Calculated properties

1. Pm-3m LaCd(110)/P4/nmm WO3(001) interface, coincidence cell 2: r2SCAN+rVV10 shortest nearest-neighbor distance across the interface 2.24 Å, interface dipole -2.73 eV
2. Immm K2PtS2(001) covered by R-3m Sb(0001): r2SCAN+rVV10 with HSE06 band edges (remark: this method failed a lab check: a barrier's change between two metals on one substrate) n-type barrier height 1.83 eV, p-type barrier height 0.578 eV
3. junction between β-Ga1.25Al0.75O3 and β-Al0.75In0.5Ga0.75O3 (substrate: β-Ga2O3(010)): a dielectric-dependent hybrid + spin-orbit coupling (remark: this method failed a lab check: barrier for holes) hole barrier from β-Ga1.25Al0.75O3 into β-Al0.75In0.5Ga0.75O3 -0.0309 eV
4. junction between Al0.3125In0.6875As and In0.5Al0.1875Ga0.3125As (substrate: Al0.3125In0.6875As(001)): HSE06 + spin-orbit coupling electron barrier from Al0.3125In0.6875As into In0.5Al0.1875Ga0.3125As -0.0849 eV, hole barrier from Al0.3125In0.6875As into In0.5Al0.1875Ga0.3125As -0.0976 eV, calculated band gap of Al0.3125In0.6875As 0.980 eV, calculated band gap of In0.5Al0.1875Ga0.3125As 0.798 eV